[r²SCAN] CaCdSi2P4 [I-4]: magnetic moment per atom = 0.00 μB per atom
[HSE06] TaKSiO5 [Pba2]: theoretical energy gap = 4.92 eV
[r²SCAN] Ir3NaO9 [P-3m1]: √⟨v_F²⟩ = 3.11 10⁵ m/s
[r²SCAN] TiTa2SnH2 [Pmmm]: formation enthalpy = -0.25 eV/atom
[r²SCAN+rVV10] TiLiCsSe3 [Cmc2_1]: theoretical energy gap = 1.31 eV
[r²SCAN] Ga2GeO5 [C2/m]: ρ = 5.23 g/cm3, energy of cohesion = 4.93 eV/atom [lab value: Ga2GeO5 (Pnnm): density 4.98 g/cm³]
[r²SCAN+rVV10] Cu2Pt6Re [P-3m1]: atomic volume = 14.3 Å³ per atom
[r²SCAN+rVV10] ordered InI0.5Br0.5 [Fm-3m]: ρ = 5.46 g/cm3, energy relative to the most stable decomposition products = 64 meV/atom, energy of cohesion = 2.62 eV/atom
[GGA-PBEsol] cobalt monogermanide [P-62m]: smallest principal value of the phonon-limited resistivity tensor at 300 K = 2.24 μΩ cm, resistivity anisotropy ρ_max/ρ_min = 23.73, square-wire resistivity ρ (w = 8 nm, T = 300 K) = 4.0 μΩ cm
[HSE06] thallous triiodide [R-3m]: theoretical energy gap = 1.83 eV
[GGA-PBEsol] Rh2Ru2NdB4 [P-4]: transport spin polarisation Pt (negative for minority spin) = 0.0 %, plasma frequency anisotropy ωp,max/ωp,mid = 2.8
[r²SCAN+rVV10] Nb2PTe2 [P6_3/mmc]: largest principal value of the plasma frequency tensor = 3.09 eV, ħω_p,max − ħω_p,min = 1.84 eV
[GGA-PBEsol] AlRu2Tm [Fm-3m]: formation enthalpy = -0.42 eV/atom
[r²SCAN] AuNaSe [Cmcm]: optical dielectric constant = 5.57, lowest zone-centre optical mode frequency = 11 1/cm, highest optical phonon frequency for q → 0 including the nonanalytic term = 239 1/cm
[GGA-PBE] CdAu2Ti [Fm-3m]: ρ = 12.71 g/cm3, energy relative to the most stable decomposition products = 47 meV/atom, energy of cohesion = 3.33 eV/atom, DOS(EF) = 0.59 per eV per atom
[r²SCAN+rVV10] HfGe2O6 [P-31m]: magnetic moment per atom = 0.00 μB per atom